DFT results

Cu<sub>2</sub>ZrP<sub>2</sub> in P-3m1, no. 164 by PET-OMat-S (machine-learned potential) (remark: without LO-TO splitting) → top optical phonon 328 cm-1
MgNbIrZn in F-43m, no. 216 by GGA-PBEsol (remark: without LO-TO splitting) → top optical phonon 307 cm-1
MgY<sub>3</sub>N in Pm-3m, no. 221, (001) plane strained biaxially by -3% by HSE (remark: without LO-TO splitting) → top optical phonon 368 cm-1
AgGa2PSe2 in I-4m2 by r²SCAN (remark: without LO-TO splitting) → top optical phonon 364 cm-1
TiZrSnS<sub>6</sub> in Cm, no. 8 by rVV10 (remark: without LO-TO splitting) → top optical phonon 343 cm-1
ScInSnAl in Pmmm by HSE (remark: without LO-TO splitting) → top optical phonon 230 cm-1
Sc<sub>2</sub>RuIr in P4/mmm, no. 123 by LDA (remark: without LO-TO splitting) → top optical phonon 341 cm-1
Ba<sub>6</sub>S<sub>5</sub> in C2/m, no. 12 by GGA-PBEsol (remark: without LO-TO splitting) → top optical phonon 210 cm-1
WC-type ruthenium monoboride, (10-10) plane strained biaxially by +2% by optB88-vdW (remark: without LO-TO splitting) → top optical phonon 491 cm-1
Cr3Si-type V<sub>3</sub>Pt, (001) plane strained biaxially by +1.6% by GGA-PBEsol (remark: without LO-TO splitting) → top optical phonon 285 cm-1
Al<sub>2</sub>CTe in P-4m2, no. 115 by GGA-PBEsol (remark: without LO-TO splitting) → top optical phonon 654 cm-1
SrCa<sub>2</sub>O<sub>3</sub> in P-3m1, no. 164 by rigid-ion Morse (force field) (remark: without LO-TO splitting) → top optical phonon 542 cm-1